Simulation summary

r²SCAN+rVV10 predicts that alpha-BeI2 (Ibam) has a hole effective mass in the heaviest direction of 2.40 m_0, an energy separation to the next band at the valence band maximum of 0.47 eV, a minimum energy separation to the next conduction band for states near the CBM of 0.42 eV, a minimum splitting between the top two valence bands near the VBM of 0.00 eV, an energy of the lowest opposite-spin conduction state above the conduction band minimum of 0.00 eV and an abs(E_v↑ − E_v↓) of 0.00 eV. r²SCAN+rVV10 gives InTe (C2/m) a hole effective mass in the heaviest direction of 20.13 m_0, an energy separation to the next band at the valence band maximum of 0.10 eV, a minimum energy separation to the next conduction band for states near the CBM of 0.49 eV, a minimum splitting between the top two valence bands near the VBM of 0.05 eV and a mean in-plane effective mass of holes m_h* of 0.90 m_0. As measured, InTe (tetragonal, I4/mcm) has a hole mass of 0.26 m_e. r2SCAN meta-GGA predicts that thallium calcium oxide (Tl₂CaO₂) (R3̄m) has a hole effective mass in the heaviest direction of 1.12 m_0, a hole density-of-states effective mass of 4.19 m_0, an energy separation to the next band at the valence band maximum of 1.12 eV and a minimum splitting between the top two valence bands near the VBM of 0.72 eV. r2SCAN meta-GGA predicts that CaGeN₂ (Pna2₁) has a hole effective mass in the heaviest direction of 8.36 m_0, an energy separation to the next band at the valence band maximum of 0.01 eV, a minimum energy separation to the next conduction band for states near the CBM of 0.90 eV and a minimum splitting between the top two valence bands near the VBM of 0.00 eV.